Computed values

Task: estimate the r²SCAN result for CaLa<sub>2</sub>Pd<sub>4</sub>Ga<sub>3</sub> in #115.
Answer: states at the Fermi level per eV per atom of its element (Ca 3d) 0.43, states at the Fermi level per eV per atom of its element (La 5d) 0.90, states at the Fermi level per eV per atom of its element (La 4f) 0.097, states at the Fermi level per eV per atom of its element (Pd 4d) 0.26, states at the Fermi level per eV per atom of its element (Ga 4s) 0.052 and states at the Fermi level per eV per atom of its element (Ga 4p) 0.72

Q: What does r²SCAN give for ScZr<sub>2</sub>Sb in #63?
A: The mean interband ε2 from 800 to 2500 nm is 32.